[ωB97M-V//ωB97X-D3(BJ)] the gas-phase dissociation Zr(vinyl)(OMe)3⁻ → Zr(OMe)3⁻ + C2H3 (remark: not checked against measurements; the ion is at best metastable): D(0 K) = 2.88 eV
[ωB97M-V//ωB97X-D3(BJ)] gas-phase dissociation Ir(Me-amd)(C2H4)2⁺ → Ir(C2H4)2 + Me-amd⁺ (rearranged), Me-amd: N,N'-dimethylacetamidinato (remark: not checked against measurements): D(0 K) = 5.02 eV